DFT results

ferroelectric NaNO2, -1.6% strain applied along the [001] axis
functional: BLYP+D3(BJ)
remark: without LO-TO splitting
top optical phonon: 1268 cm-1
observed: unstrained NaNO2 (ferroelectric, Imm2): highest zone-centre phonon 1320 cm⁻¹ (298 K, nu1 internal mode, A1; only TO frequencies listed)

InAlO3 (P6_3/mmc, No. 194), +1.5% (0001) biaxial strain, out-of-plane dimension fixed
functional: DFT-r2SCAN
mean distance to the nearest neighbour: 1.951 Å
shortest distance from O to its first shell of neighbours: 1.885 Å
longest distance from O to its first shell of neighbours: 1.906 Å

MgTa2O6 (P42/mnm), at 4 GPa
functional: revPBE
mean electron mass: 1.76 m_e

SiSbCl (P3m1)
functional: DFT (LDA)
remark: doubtful
density of states within about 0.2 eV of the Fermi level: 0.249 states/eV per atom

Cu2ZnSnO4 (P4mm), at 6 GPa
functional: r²SCAN+D3(BJ)
remark: doubtful: the cell's symmetry or starting geometry may have kept it from a lower structure
change in volume: -12.99 %

LiAuCo2O4 (C2/m, No. 12)
functional: DFT-PBEsol
mean electron mass: 0.61 m_e

InGaSbAs (P3m1, No. 156)
functional: DFT-PBE
remark: doubtful
elastic constant C44: 21.63 GPa
Poisson's ratio (Hill average): 0.281
Vickers hardness (empirical estimate): 3.600 GPa
longitudinal speed of sound in a polycrystal: 3.841 km/s
transverse speed of sound in a polycrystal: 2.120 km/s
elastic Debye temperature: 226.8 K

ZrTaCu2 (Pmma, No. 51)
functional: PET-OMat-S (machine-learned potential)
lowest optical phonon at the zone centre (negative if imaginary): 49.09 cm⁻¹

ordered Hf0.75Ti0.25O2 (P-43m, No. 215)
functional: optB88-vdW
volume: 10.8 Å³/atom

Pd4SiGe (P-6m2), at 6 GPa
functional: DFT-PBEsol
density of states within about 0.2 eV of the Fermi level: 0.458 states/eV per atom

In3AlSb3As (Pm), +1.2% uniaxial strain along [010]
functional: MACE-MPA-0 (machine-learned potential)
volume: 32.8 Å³/atom

La2TiAl3O9 (Cmmm, No. 65)
functional: DFT-PBE
net moment: 0.07 μB/atom

ScGa2BAs4 (Pm)
functional: DFT-PBE
mean distance from the As site to its first shell of neighbours: 2.405 Å

LiCuMnO3 (C2/m)
functional: DFT-r2SCAN
largest spin moment on one atom: 3.620 μB

Al5BP6 (P3m1, No. 156)
functional: DFT-HSE06
computed band gap: 1.64 eV

CuAu-ordered GaP0.5As0.5 (P-4m2, No. 115)
functional: DFT-PBE
computed band gap: 0.70 eV
observed: GaP0.5As0.5 (alloy, F-43m): band gap 2.05 eV